Calculated properties

Q: What does r²SCAN give for orthorhombic MoCr<sub>2</sub>MnB<sub>4</sub> [Pmm2]?
A: The Mo 4d projected DOS at the Fermi level (states/eV per Mo atom) is 0.67, the Cr 3d projected DOS at the Fermi level (states/eV per Cr atom) is 1.15, the Mn 3d projected DOS at the Fermi level (states/eV per Mn atom) is 0.55 and the B 2p projected DOS at the Fermi level (states/eV per B atom) is 0.072.